{"compound": "beta-Ga2O3", "system": "Mn at the Ga position, Ga_oct site, q = +1, 3 unpaired electrons", "method": "hybrid DFT (HSE06)", "manganese–oxygen distance for the 3 closest oxygen neighbors [angstrom]": 1.88, "Mn–O stretching force constant for the 3 nearest O neighbors [eV/Å²]": 7.4, "4th shortest Mn–O interatomic distance [angstrom]": 1.93, "spring constant along the line from manganese to the 4th closest oxygen atom [eV/Å²]": 5.6, "d(Mn–O) for the 5th–6th nearest O atoms [angstrom]": 1.97, "Mn–O stretching force constant for the 5th to 6th nearest O atoms [eV/Å²]": 3.5}